Simulation summary

CuAu-ordered copper indium telluride (P-4m2, tetragonal)
functional: PBE
density ρ: 5.746 g/cm^3
mean nearest-neighbor separation: 2.674 Å
unit cell dimension a: 4.467 Å
unit-cell parameter c: 6.280 Å
minimum distance from Cu to any other atom: 2.613 Å
expt.: CuInTe2 (chalcopyrite, I-42d): density = 6.1 g/cm³

HfSnO<sub>4</sub> (Pnc2, orthorhombic)
functional: PBE
density ρ: 8.061 g/cm^3
mean nearest-neighbor separation: 2.050 Å
unit cell dimension a: 5.270 Å
cell parameter along the b axis: 4.888 Å
unit-cell parameter c: 5.777 Å
Sn-site bond length averaged over the 7 nearest neighbours: 2.275 Å

NiAu (P4/mmm, tetragonal), spins ferromagnetic
functional: PBE
density ρ: 14.78 g/cm^3
mean nearest-neighbor separation: 2.663 Å

PtHgSb<sub>3</sub> (I4mm, tetragonal)
functional: PBE+D3(BJ)
density ρ: 10.98 g/cm^3
mean nearest-neighbor separation: 2.848 Å
unit cell dimension a: 3.789 Å
unit-cell parameter c: 16.03 Å
Hg-site bond length averaged over the 9 nearest neighbours: 3.045 Å

CaHf<sub>2</sub>W<sub>2</sub>S<sub>6</sub> (P4/mmm, tetragonal)
functional: PBEsol
density ρ: 7.612 g/cm^3
mean nearest-neighbor separation: 2.500 Å
unit cell dimension a: 4.789 Å
unit-cell parameter c: 9.104 Å
Ca-site bond length averaged over the 12 nearest neighbours: 3.270 Å

Ga<sub>3</sub>PAs<sub>2</sub> (P3m1, trigonal), P3m1 order with 17% unlike pairs
functional: PBEsol
density ρ: 4.957 g/cm^3
mean nearest-neighbor separation: 2.405 Å
unit cell dimension a: 3.936 Å
unit-cell parameter c: 19.47 Å

rock-salt SnTe (Fm-3m), +0.8% uniaxial strain along [110]
functional: r²SCAN
density ρ: 6.292 g/cm^3
mean nearest-neighbor separation: 3.187 Å
minimum distance from Sn to its nearest neighbors: 3.187 Å
longest Sn–neighbour distance in the first coordination sphere: 3.194 Å
average strain perpendicular to the loading direction: -0.229 %
expt.: unstrained SnTe (Fm-3m): density = 6.15 g/cm³ (solid at the melting point)

In<sub>4</sub>Al<sub>3</sub>P<sub>7</sub> (R3m, rhombohedral)
functional: PBE
density ρ: 3.754 g/cm^3
mean nearest-neighbor separation: 2.455 Å
unit cell dimension a: 4.071 Å
unit-cell parameter c: 69.99 Å
Al-site bond length averaged over the 4 nearest neighbours: 2.436 Å

B<sub>2</sub>NAs (P-6m2, hexagonal)
functional: rev-vdW-DF2
density ρ: 3.419 g/cm^3
mean nearest-neighbor separation: 1.764 Å
unit cell dimension a: 3.055 Å
unit-cell parameter c: 6.644 Å
As-site bond length averaged over the 3 nearest neighbours: 1.764 Å

cubic rubidium zinc fluoride, +1% biaxial strain in the (110) plane
functional: PBEsol
density ρ: 4.936 g/cm^3
mean nearest-neighbor separation: 2.222 Å
minimum distance from F to its nearest neighbors: 2.054 Å
longest F–neighbour distance in the first coordination sphere: 2.073 Å
strain perpendicular to the (110) plane: -0.844 %

NbSiC<sub>2</sub> (P3m1, trigonal)
functional: PBE
density ρ: 4.870 g/cm^3
mean nearest-neighbor separation: 1.975 Å
unit cell dimension a: 3.219 Å
unit-cell parameter c: 11.02 Å
Nb-site bond length averaged over the 4 nearest neighbours: 2.077 Å

cinnabar (mercury sulfide) (P3<sub>2</sub>21, trigonal)
functional: r²SCAN
density ρ: 7.602 g/cm^3
mean nearest-neighbor separation: 2.380 Å
unit-cell parameter c: 9.647 Å
expt.: density = 8.09 g/cm³ (cinnabar), c = 9.495 Å (α (cinnabar), X-ray diffraction)

Mo<sub>6</sub>CoAg (Pm-3, cubic), +1.6% biaxial strain in the (001) plane
functional: PBEsol
density ρ: 10.17 g/cm^3
mean nearest-neighbor separation: 2.475 Å
minimum distance from Co to its nearest neighbors: 2.716 Å
longest Co–neighbour distance in the first coordination sphere: 2.766 Å
strain perpendicular to the (001) plane: -0.936 %

CoNi<sub>2</sub>WO<sub>6</sub> (R3, rhombohedral)
functional: PBE
density ρ: 7.240 g/cm^3
mean nearest-neighbor separation: 1.956 Å
unit cell dimension a: 5.057 Å
unit-cell parameter c: 14.17 Å

Rb<sub>3</sub>K<sub>3</sub>Ag<sub>2</sub>O<sub>2</sub> (Pmmm, orthorhombic)
functional: PBE
density ρ: 3.040 g/cm^3
mean nearest-neighbor separation: 2.967 Å
unit cell dimension a: 5.363 Å
cell parameter along the b axis: 5.556 Å
unit-cell parameter c: 11.39 Å

GeSc<sub>2</sub>S<sub>2</sub>Te<sub>2</sub> (I-4m2, tetragonal)
functional: r²SCAN
density ρ: 4.530 g/cm^3
mean nearest-neighbor separation: 2.720 Å
unit cell dimension a: 5.547 Å
unit-cell parameter c: 11.48 Å
Sc-site bond length averaged over the 6 nearest neighbours: 2.763 Å

PtAg (Pm, monoclinic)
functional: PBEsol
density ρ: 16.10 g/cm^3
mean nearest-neighbor separation: 2.772 Å
unit cell dimension a: 4.844 Å
cell parameter along the b axis: 2.775 Å
unit-cell parameter c: 6.973 Å
lattice parameter β (conventional cell): 90.01 degrees

BaSrBi<sub>2</sub>Sb<sub>2</sub> (Cm, monoclinic)
functional: PBE
density ρ: 6.547 g/cm^3
mean nearest-neighbor separation: 3.269 Å
unit cell dimension a: 10.18 Å
cell parameter along the b axis: 4.447 Å
unit-cell parameter c: 10.21 Å
lattice parameter β (conventional cell): 103.3 degrees

ScBSb<sub>2</sub> (Amm2, orthorhombic)
functional: PBEsol
density ρ: 6.036 g/cm^3
mean nearest-neighbor separation: 2.400 Å
unit cell dimension a: 20.20 Å
cell parameter along the b axis: 5.583 Å
unit-cell parameter c: 5.839 Å
mean first-shell distance ⟨R⟩ for the Sb site: 2.270 Å

PtNi<sub>3</sub>Si<sub>8</sub> (P4/mmm, tetragonal)
functional: PBE
density ρ: 5.802 g/cm^3
mean nearest-neighbor separation: 2.379 Å
unit cell dimension a: 3.906 Å
unit-cell parameter c: 11.18 Å
Pt-site bond length averaged over the 8 nearest neighbours: 2.502 Å

BaPdAgIn2 (I4mm)
functional: PBEsol
density ρ: 7.753 g/cm^3
mean nearest-neighbor separation: 2.883 Å
unit cell dimension a: 4.580 Å
Pd-site bond length averaged over the 5 nearest neighbours: 2.728 Å

Mn2PtNi9 (P4/mmm)
functional: PBE
density ρ: 9.859 g/cm^3
mean nearest-neighbor separation: 2.528 Å
unit cell dimension a: 3.600 Å
unit-cell parameter c: 10.83 Å
Mn-site bond length averaged over the 12 nearest neighbours: 2.534 Å

ZrHfGe<sub>2</sub> (Immm, orthorhombic)
functional: PBE
density ρ: 8.983 g/cm^3
mean nearest-neighbor separation: 2.756 Å
unit cell dimension a: 3.967 Å
cell parameter along the b axis: 5.046 Å
unit-cell parameter c: 7.665 Å
Hf-site bond length averaged over the 4 nearest neighbours: 2.753 Å

α-cesium lead chloride
functional: PBE
density ρ: 3.943 g/cm^3
mean nearest-neighbor separation: 3.102 Å
unit cell dimension a: 5.729 Å
Pb-site bond length averaged over the 6 nearest neighbours: 2.864 Å
expt.: density = 4.168 g/cm³ (cubic perovskite, 323 K, X-ray density), a = 5.599 Å (cubic perovskite, above 47 C)

CdS (P63/mmc)
functional: PBEsol
density ρ: 5.961 g/cm^3
mean nearest-neighbor separation: 2.720 Å
unit cell dimension a: 3.818 Å
unit-cell parameter c: 6.377 Å
Cd-site bond length averaged over the 8 nearest neighbours: 2.837 Å
expt.: CdS (greenockite, P63mc): density = 4.9 g/cm³ (298 K, specific gravity)

LaYB<sub>8</sub>C<sub>4</sub> (I4/mmm, tetragonal)
functional: LDA
density ρ: 4.793 g/cm^3
mean nearest-neighbor separation: 1.742 Å
unit cell dimension a: 5.853 Å
unit-cell parameter c: 7.329 Å
Y-site bond length averaged over the 24 nearest neighbours: 2.924 Å

barium diselenide (BaSe<sub>2</sub>) (I4/mmm, tetragonal)
functional: PBEsol
density ρ: 5.136 g/cm^3
mean nearest-neighbor separation: 2.708 Å
unit cell dimension a: 4.368 Å
unit-cell parameter c: 10.01 Å
mean first-shell distance ⟨R⟩ for the Se site: 2.405 Å
expt.: BaSe2 (ThC2 type, C2/c): density = 4.94 g/cm³ (X-ray diffraction)

cubic magnesium hexafluorozirconate
functional: PBE
density ρ: 2.916 g/cm^3
mean nearest-neighbor separation: 2.005 Å
unit cell dimension a: 8.056 Å
Mg-site bond length averaged over the 6 nearest neighbours: 2.002 Å

InGaMgO<sub>4</sub> (R3m, rhombohedral)
functional: PBEsol
density ρ: 5.542 g/cm^3
mean nearest-neighbor separation: 1.988 Å
unit cell dimension a: 3.345 Å
unit-cell parameter c: 25.30 Å
Mg-site bond length averaged over the 4 nearest neighbours: 1.984 Å

TlInTe<sub>5</sub> (I-4, tetragonal), I-4 order with 33% unlike pairs
functional: PBEsol
density ρ: 6.796 g/cm^3
mean nearest-neighbor separation: 2.879 Å
unit cell dimension a: 7.977 Å
unit-cell parameter c: 22.05 Å

CaZnO2 (I41/amd)
functional: PBEsol
density ρ: 4.889 g/cm^3
mean nearest-neighbor separation: 2.072 Å
unit cell dimension a: 4.659 Å
unit-cell parameter c: 8.604 Å
Ca-site bond length averaged over the 6 nearest neighbours: 2.327 Å

La<sub>2</sub>RuAlO<sub>6</sub> (P4/mmm, tetragonal)
functional: PBE
density ρ: 7.026 g/cm^3
mean nearest-neighbor separation: 2.083 Å
unit cell dimension a: 3.901 Å
unit-cell parameter c: 7.796 Å
Ru-site bond length averaged over the 6 nearest neighbours: 1.977 Å